{"compound": "tetragonal ordered Zr2Sn0.75Ge0.25", "space_group": "P422", "method": "PBEsol", "lowest optical phonon at the zone centre (negative if imaginary) [cm⁻¹]": 82.62}
{"compound": "rhombohedral ordered Mg0.5Zn0.5Al2O4", "space_group": "R3m", "method": "PBEsol", "lowest optical phonon at the zone centre (negative if imaginary) [cm⁻¹]": 196.4, "mean electronic relative permittivity": 3.354, "mean lattice thermal conductivity at 300 K [W/(m K)]": 21.56, "lattice thermal conductivity across the c axis at 300 K [W/(m K)]": 21.48, "lattice thermal conductivity along the c axis at 300 K [W/(m K)]": 21.72, "mean lattice thermal conductivity at 300 K with a single isotope of each element [W/(m K)]": 22.12}
{"compound": "Mg3PCl3", "space_group": "Pm-3m", "method": "PET-OMat-S (machine-learned potential)", "lowest optical phonon at the zone centre (negative if imaginary) [cm⁻¹]": 86.68, "mean lattice thermal conductivity at 300 K [W/(m K)]": 3.106, "mean lattice thermal conductivity at 300 K with a single isotope of each element [W/(m K)]": 3.140}
{"compound": "CsKAg2Te2", "space_group": "P-3m1", "method": "PBEsol", "lowest optical phonon at the zone centre (negative if imaginary) [cm⁻¹]": 35.70}
{"compound": "monoclinic CaClI", "space_group": "C2/m", "system": "-1.5% [001] uniaxial strain", "method": "PBEsol+D3", "lowest optical phonon at the zone centre (negative if imaginary) [cm⁻¹]": 39.96}
{"compound": "cubic Li3Tl", "space_group": "Fm-3m", "system": "(111) in-plane biaxial strain of +0.5%", "method": "r2SCAN", "lowest optical phonon at the zone centre (negative if imaginary) [cm⁻¹]": 178.9}
{"compound": "Sn3Ge4C", "space_group": "P3m1", "method": "PET-OMAD-S (machine-learned potential)", "lowest optical phonon at the zone centre (negative if imaginary) [cm⁻¹]": 27.06}
{"compound": "MgZn5S2Se4", "space_group": "Cm", "system": "-1.5% uniaxial strain along [001], other dimensions held", "method": "PBEsol", "lowest optical phonon at the zone centre (negative if imaginary) [cm⁻¹]": 46.43, "mean electronic relative permittivity": 6.420, "long-wavelength refractive index (mean over directions)": 2.534}